Formula; Symmetry; Theory; Result
Pu2HBr3; C2/m; r2SCAN+rVV10; magnitude of the spin contribution to the plutonium magnetic moment in the presence of SOC 4.58 μ_B
FrYMnTe3; Cmcm; r2SCAN+rVV10; magnitude of the spin contribution to the manganese magnetic moment in the presence of SOC 4.26 μ_B
Cs2NpIr3O12; R-3m; r²SCAN; magnitude of the spin contribution to the neptunium magnetic moment in the presence of SOC 0.93 μ_B
Pb5Cu(SeO3)4Cl4; C2/c; r2SCAN+U; magnitude of the spin contribution to the copper magnetic moment in the presence of SOC 0.72 μ_B
Y3BiRu4O14; R-3m; r²SCAN; magnitude of the spin contribution to the ruthenium magnetic moment in the presence of SOC 1.12 μ_B
Tl3AgMg2F9; C2/m; r²SCAN; magnitude of the spin contribution to the silver magnetic moment in the presence of SOC 0.58 μ_B
Ac2U2O7; Fd-3m; r2SCAN+U; magnitude of the spin contribution to the uranium magnetic moment in the presence of SOC 1.55 μ_B
Tl2CrI6; Fm-3m; r2SCAN+U+rVV10; magnitude of the spin contribution to the chromium magnetic moment in the presence of SOC 3.11 μ_B